Calculated properties

Crystal; System; Theory; Remark; Ionization energy [eV]
MoTe2; freestanding sheet, ΔL/L0 = +1.6% along the in-plane direction orthogonal to a shortest lattice vector, other dimensions clamped; DFT (r2SCAN); -; 5.11
ScAsSe2Te; sheet; DFT-PBE; doubtful; 6.24
PbTiO3; sheet; DFT (LDA); doubtful; 5.20
MoWS4; freestanding sheet, uniaxial strain of +2% parallel to the shortest primitive vector, no Poisson relaxation; LAK; -; 6.04
PbSeO3; freestanding sheet, +1.5% in-plane biaxial strain; PBE0@PBE; -; 7.21
MgCl2; freestanding sheet; DFT-PBEsol; -; 8.23
BiSb5S9; freestanding sheet; WC; -; 5.87
GeSb2STe3; freestanding sheet; hybrid DFT (HSE06); doubtful; 5.22
InCl; sheet; TPSS; -; 5.17
Li4OI2; freestanding sheet; DFT-PBEsol; -; 5.99
Mo2S3Se; freestanding sheet, +1% in-plane biaxial strain; hybrid DFT (HSE06); doubtful; 6.38
GeSc2Se4; sheet, +0.75% biaxial strain in its plane; hybrid DFT (HSE06); doubtful; 5.16
HfSnS2Se2; sheet, +3% uniaxial strain in its plane, at right angles to a shortest lattice vector, other dimensions held; hybrid DFT (HSE06); doubtful; 6.30
MoO3; freestanding sheet, ΔL/L0 = +1% along the in-plane direction orthogonal to a shortest lattice vector, other dimensions clamped; DFT (r2SCAN); -; 8.98
SnPbCl4; freestanding sheet, cell parameters taken from PbSnBr4; DFT-PBE; -; 6.83
Al2SeS; freestanding sheet; HSEsol; -; 6.62
InBiSe2Te; freestanding sheet; DFT-PBEsol; doubtful; 5.71
InSbSeTe2; freestanding sheet, cell parameters taken from BiSbSeTe2; HSE06@PBE; doubtful; 5.32
NbNaCl6; freestanding sheet, +3% in-plane biaxial strain; DFT-PBE; -; 7.73
GaLiSSe; freestanding sheet, cell parameters taken from InGaSSe; hybrid DFT (HSE06); doubtful; 6.29
WTeS; freestanding sheet; DFT-PBEsol; -; 4.85
GeBi2STe3; sheet, +1.5% uniaxial strain in its plane, at right angles to a shortest lattice vector; DFT-PBE; doubtful; 5.26
Sb2S3; freestanding sheet, cell parameters taken from Sb2Se3; HSE06@PBE; -; 5.95
InGa5Te6; sheet, +1.2% biaxial strain in its plane; DFT-PBEsol; -; 5.10